Computed values

Formula; Space group; Case; Theory; Remark; Result
SiO2(101) (α-cristobalite, 4.9 single silanols/nm²); -; "reaction O-AlMe2* + MeNH2 → O-AlMe(NHMe)* + CH4 (co-reactant's ligand exchange; following O-H* + AlMe3 → O-AlMe2* + CH4; the grafted Al is bonded to one O and one OH of the surface), 1.63 nm² supercell"; HSE06-D3(BJ)//r2SCAN+rVV10; not checked against measurements; "E(separated products) − E(separated reactants) at the best site found -1.18 eV; reaction energy from isolated reactants to adsorbed products (before desorption) -0.54 eV"
ZrO2(-111) (monoclinic, clean surface); -; "C atom (bonded to 2 H and 2 C; one of 2 alike) of intact adsorbed BuSH, adsorbed at a surface density of 0.75 × 10¹⁴ per cm²"; PBEsol ΔSCF on r2SCAN+rVV10 geometries; "not checked against measurements; at best metastable, as a reacted form is lower"; core-level C 1s binding-energy shift (relative to C bonded to 2 H and 2 C in gaseous BuSH, the lower in binding energy of 2 such) -0.84 eV
amorphous phase of In-Ga-Zn-O with 1:2:1 cation stoichiometry; -; "O atom (bonded to 1 In and 2 Ga; 3.62 Å from the defect) at an O vacancy (charge 0; the missing O was bonded to 1 In, 1 Ga and 1 Zn; nearest metals Ga at 1.7 Å, Zn at 1.7 Å, In at 2.9 Å, Ga at 3.1 Å and Ga at 3.2 Å)"; LAK on r2SCAN geometries; "such values missed their lab check; a learned potential made the glass; includes a lasting rearrangement of the glass"; nuclear quadrupole coupling constant C_Q of ¹⁷O 4.75 MHz
ZnO (zinc oxide); -; complex formed by copper replacing zinc and sodium replacing zinc, charge -1, spin 1/2, about Cs symmetry, nucleus: Zn with 4 O at 1.92 to 1.98 Å, 3.2 Å from the atom with the most spin, mean of 2 alike; PBEsol on HSE06 geometries; -; "eQV_zz/h (⁶⁷Zn) -8.81 MHz; spin-up minus spin-down electron count in the atom's Voronoi cell 0.004 electrons"
gas-phase reaction V(SiH3)Cl3 → VCl3 + SiH3; -; -; a collision-limit estimate on PBE0-D3(BJ); not checked against measurements; "upper bound on log10(k∞/s⁻¹) at 200 °C 3.8; upper bound on log10(k∞/s⁻¹) at 300 °C 6.3; upper bound on log10(k∞/s⁻¹) at 400 °C 8.0"
1L MoS2 + 1.4 F nm⁻²; -; recoil ejection of F from the surface, primary knock-on atom F in the topmost position, 1 F–S bond to the slab, directed along the normal toward vacuum, 1.40 nm² cell, 0 K; r2SCAN molecular dynamics; "not checked against measurements; the fragment may still share charge with the slab where its flight was stopped; from the kinematics of one elastic head-on hit from behind, so not a sputtering threshold"; "incident He ion energy E_i at which T_max reaches the recoil threshold 4.58 eV; incident Ne ion energy E_i at which T_max reaches the recoil threshold 2.64 eV; incident Ar ion energy E_i at which T_max reaches the recoil threshold 3.02 eV; incident Kr ion energy E_i at which T_max reaches the recoil threshold 4.37 eV; incident Xe ion energy E_i at which T_max reaches the recoil threshold 5.97 eV; threshold incident electron energy E_th for knock-on ejection 22.3 keV"
the reaction Si3H8* → SiH3SiH2SiH2* + H* on Si-terminated tetragonal MoSi2(112) precovered with 5.6 I per nm²; -; 1.24 nm² cell; harmonic transition-state theory on r2SCAN+rVV10//rev-vdW-DF2; "the same calculation in rev-vdW-DF2 missed its lab check on clean surfaces' barriers; the surface itself rearranges; the layer rearranges into a higher form than its reference, and a lower one may exist; the barrier may be far too high, as the path may not begin at the reactant's lowest pose; the search may have missed a lower arrangement of the layer"; log10 of the backward rate constant in site⁻¹ s⁻¹ at 300 °C and unit coverages 2.7
α-Al2O3; R-3c; Hf on Al's site next to Zn on Al's site, charge -1, spin 1/2, about C1 symmetry, nucleus: Hf with 6 O at 1.96 to 2.20 Å, part of the defect and with the most spin; PBEsol on HSE06 geometries; "hardly checked against measurements for such a metal; the orbital term is left out, and may be large; the isotropic part lacks core polarization"; "¹⁷⁷Hf isotropic hyperfine parameter a_iso -10.2 MHz; ¹⁷⁷Hf anisotropic hyperfine parameter b (A∥ = a + 2b) -18.1 MHz"
bixbyite indium oxide; -; molybdenum replacing indium, C2-symmetry In site, charge +2, N↑ − N↓ = 1, free carriers not scattering phonons; r2SCAN + T-matrix and Boltzmann transport; "this method missed its lab check on dopants that give free carriers; the defect's scattering is probably a little low; leaves out scattering by the defect's spin or reorientation"; "phonon thermal conductivity at 300 K and a defect density of 1 × 10¹⁷ cm⁻³ 13.4 W/(m·K); lattice component of the thermal conductivity at 300 K with 1 × 10¹⁸ defects per cm³ 13.4 W/(m·K); lattice thermal conductivity κ_l (300 K, 1e19 defects/cm³) 13.3 W/(m·K); lattice heat conductivity for 1 × 10²⁰ defects per cubic centimetre at 300 K 12.1 W/(m·K); κ_L at 300 K with 1 × 10²¹ defects/cm³ 8.32 W/(m·K)"
an O vacancy with added 2 H near the interface of Al2O3 on cation-terminated In0.5Ga0.5As(001); -; 0.1 Å into the In0.5Ga0.5As from interface 1, the upper cation-terminated (001) face of In0.5Ga0.5As against Al2O3; HSE06 hybrid DFT; one site in one model; "M_tot (spin) for charge state +1 1 μB; largest Hirshfeld atomic magnetic moment, on In, in charge state +1 0.32 μB"
Ni2Al3; P-3m1; Ir on Ni's site; PBEsol on r2SCAN geometries; not checked against measurements; Ir impurity formation energy, referenced to bulk Ir and bulk Ni -0.29 eV
O vacancy near the interface of nitrided SiO2 on 4H-SiC(11-20); -; at a depth of 4.6 Å in amorphous SiO2 from interface 1, 2-fold coordinated by Si; TASK; "one site in one model; one charge is only metastable; the same calculation in HSE06 missed its lab check"; "E_t − E_v (+2/0), 4H-SiC -0.72 eV; E_t − E_v (+1/0), 4H-SiC -1.87 eV"
amorphous Ga-Zn oxide (Ga:Zn = 5:1); -; "Ga atom (bonded to 5 O; 3.91 Å from the defect) at an O vacancy with one H 2.2 Å away (charge -1; as H on metal; the missing O was bonded to 2 Ga and 1 Zn; the metals nearest to the vacant site are Ga at 1.6 Å, Ga at 1.7 Å, Zn at 2.4 Å, Ga at 3.0 Å and Ga at 3.1 Å)"; HSE06 on r2SCAN geometries; "such values missed their lab check; a learned potential made the glass; metals trap two of the electrons"; NQCC C_Q for Ga-71 -7.1 MHz
Al(CH3)2 adsorbed on Al/Rh-terminated RhAl(110) precovered with 9.9 Al per nm²; -; 1.01 nm² cell; rev-vdW-DF2; this method missed its lab check on clean surfaces; "formation energy with Al(s), CH4(g) and H2(g) as reference states 0.25 eV; shift in adsorption energy vs. the clean surface (positive if weaker) 0.38 eV"
bare β-Mo2N(001); -; ordered monolayer of the thiol C18H38S (R-SH → RS* + ½ H2, R = octadecyl), coverage 5.54 molecules nm⁻², 1 per surface cell; rev-vdW-DF2; "not checked against measurements; r2SCAN+rVV10's magnetism here may be an artefact"; substrate work function before coating 4.14 eV
isolated Zn adatom at a close-packed step edge of Ag(100); -; -; DFT (PBEsol); -; adatom energy at the step bottom relative to the terrace -0.267 eV